Crystal & System & Functional & Remark & Result \\
\hline
Si-Si bond oxidation by H₂O₂ in water (silicon cluster model Si(OH)₃-SiH₃) & reactants plus 3 explicit H2O, etchant conc. 1 M, multistep oxidative route & PBE0-D3(BJ)/SMD//B3LYP-D4 & this method missed its lab check & Gibbs energy of the reactant complex relative to the separated reactants (25 °C) 14.7 kJ/mol; Gibbs energy of the first intermediate relative to the separated reactants (adduct, 25 °C) 67.1 kJ/mol; Gibbs energy of the second intermediate relative to the separated reactants (adduct, 25 °C) 59.9 kJ/mol; Gibbs energy of the third transition state relative to the separated reactants (Si-O forms, Si-Si breaks, O-O breaks and 2 H transfers, 25 °C) 88.9 kJ/mol; Gibbs energy of the product complex relative to the separated reactants (25 °C) -515.3 kJ/mol \\
interstitial hydrogen in amorphous indium gallium zinc oxide (In:Ga:Zn = 1:1:2) & 162-atom cell, configuration 3 & HSE06 + transition-state theory with r2SCAN prefactors & a learned potential made the glass; the activation energy is too high, to judge by measurements & log10 of the defect's diffusivity in cm²/s (charge +1, at 100 °C) -15.4; log10 of the defect's diffusivity in cm²/s (charge +1, at 200 °C) -12.5; log10 of the defect's diffusivity in cm²/s (charge +1, at 300 °C) -10.5; log10 of the defect's diffusivity in cm²/s (charge +1, at 400 °C) -9.2 \\